DFT results

DFT (r2SCAN) run on hexagonal Sr5Al6 in No. 187, neutral missing Sr atom (16-fold site), Al-rich case, periodic cell with 33 atoms finished: formation enthalpy = 0.92 eV
PBEsol+D3 run on orthorhombic Sr2Cu3O5 in No. 65, C on the O site (site 1 of 3), C doping level: 20% finished: electronic DOS in a window of about ±0.4 eV centered on the Fermi energy = 0.304 states/eV per atom
r²SCAN+SOC run on tetragonal LaIr2GeP (100) in No. 129, slab thickness = 6.2 Å finished: specific surface energy = 1.23 J/m²
MACE-MPA-0 (machine-learned potential) run on monoclinic Ti2Co3IrPt2 in No. 12 finished: E_form = -0.54 eV per atom
r²SCAN+rVV10 run on TiS in P63/mmc, Fe substituting for Ti, 1 in 18 finished: spin polarisation of the electronic states near the Fermi level = -1.03 %, largest atomic spin magnetic moment = 2.917 μ_B
optB88-vdW run on rhombohedral TaVMoC2 (11-20) in No. 160, slab thickness = 6.0 Å finished: workfunction = 4.20 eV
SevenNet-l3i5 (machine-learned potential) run on tetragonal TaNbSn (100) in No. 107, slab thickness = 5.3 Å finished: specific surface energy = 1.47 J/m²
sX-LDA run on rhombohedral MgPbSe2 (11-20) in No. 160, slab thickness = 10.0 Å finished: ionisation energy = 5.28 eV
DFT (r2SCAN) run on palmierite-type Ba3Nb2O8 in No. 166, Hf on the Ba site (4-fold site), substitution level 1/6 (remark: doubtful) finished: substitution energy E_sub = 4.72 eV
DFT (r2SCAN) run on Ag2CdSiS3Se in Cm finished: electron effective mass m* = 0.19 m₀
hybrid DFT (HSE06) run on Au2In, (101) film, thickness ≈ 9 Å, Cu substituted for the outermost In (remark: doubtful: this k-mesh is coarse for a metal) finished: workfunction = 4.95 eV
hybrid DFT (HSE06) run on orthorhombic Ba2AgO3 in No. 71, C on the O site (next to 2 Ag), substitution level 1/15 (remark: doubtful: the cell isn't fully relaxed) finished: electronic DOS in a window of about ±0.4 eV centered on the Fermi energy = 0.121 states/eV per atom
vdW-DF2 run on orthorhombic LiSnBr3 in No. 36 finished: calculated energy gap = 2.66 eV
DFT (r2SCAN) run on CoCr2Se4 in C2/m finished: cell volume per atom = 18.5 Å³ per atom
DFT (r2SCAN) run on monoclinic Sn2Si5 (001) in No. 12, H-capped slab of thickness 9.2 Å finished: surface formation energy with respect to the bulk and H2 molecules = 0.386 J/m²
DFT (PBEsol) run on rhombohedral ReAgF6 in No. 148 finished: electronic DOS in a window of about ±0.4 eV centered on the Fermi energy = 0.504 states/eV per atom, spin polarisation of the electronic states near the Fermi level = 99.83 %, largest atomic spin magnetic moment = 1.096 μ_B
PBEsol+DMFT run on orthorhombic Ta3Co4Ge2Si2 in No. 71 finished: largest screened d-shell local moment in the paramagnetic phase = 0.125 μ_B, largest instantaneous d-shell magnetic moment = 1.377 μ_B, quasi-particle mass in units of the bare band mass = 1.246
AM05 run on trigonal HfZr2TaN4 in No. 156 finished: electronic DOS in a window of about ±0.4 eV centered on the Fermi energy = 0.333 states/eV per atom
BEEF-vdW run on tetragonal TiPd2Zn3 (110) in No. 99, slab thickness = 9.0 Å finished: spin polarisation of the electronic states near the Fermi level = 11.44 %, largest atomic spin magnetic moment = 0.775 μ_B
MACE-MPA-0 (machine-learned potential) run on hexagonal TaRuCo in No. 194 finished: softest optical mode frequency at q = 0 (negative if unstable) = 86.15 cm-1
DFT (LDA) run on monoclinic Sn2Ge3Si7 in No. 6, neutral Si on the Sn site (next to 4 Si), 24-atom supercell, elemental reference states (remark: doubtful: it includes the strain energy of another functional's geometry) finished: formation enthalpy = -0.12 eV
hybrid DFT (HSE06) run on trigonal tungsten monohydride in No. 164, Mo on the W site, substitution level 1/18 finished: electronic DOS in a window of about ±0.4 eV centered on the Fermi energy = 0.287 states/eV per atom
DFT (r2SCAN) run on tetragonal MgAg2Cu (100) in No. 139, slab thickness = 4.0 Å (remark: doubtful) finished: electronic DOS in a window of about ±0.2 eV centered on the Fermi energy = 0.430 states/eV per atom
SevenNet-0 (machine-learned potential) run on trigonal PdNiSn2 (10-10) in No. 164, slab thickness = 6.9 Å finished: specific surface energy = 0.72 J/m²